Within WC, ZrNb2MoN4 (space group P2/m) (at the lattice parameters of TiNb2MoN4) is found to have a calculated bandgap of 0.00 eV.

NiAuMg2 (space group P4/mmm) (ε_biax = +1% in the (110) plane, all other strains zero) was studied in revPBE, where its calculated bandgap equals 0.00 eV.

Within PBEsol, W4GaSe8 (space group F-43m) is found to have a calculated bandgap of 0.00 eV.

WO3 (space group P4/nmm) was studied in GW (G0W0 from PBEsol), where its calculated bandgap equals 1.21 eV. Experimentally, WO3 (monoclinic) has a band gap of 2.6 eV (approximate value).

Within r2SCAN, ScAsO4 (space group I41/a) is found to have a calculated bandgap of 4.02 eV.

Within HSE06@PBE, RbSrLaTeO6 (space group F-43m) (-0.8% biaxial strain in the (111) plane) (remark: doubtful: the cells may differ in a second way, such as a distortion that only some of them made, so their differences needn't come from the stated change) is found to have a calculated bandgap of 4.75 eV.

Pb3ZrNb2O9 (space group P4/mmm) (+2% biaxial strain in the (001) plane) was studied in AM05, where its calculated bandgap equals 0.00 eV.

PdAu (space group R-3m) (ε_[1-100] = -1.2%, uniaxial) was studied in PBEsol, where its calculated bandgap equals 0.00 eV.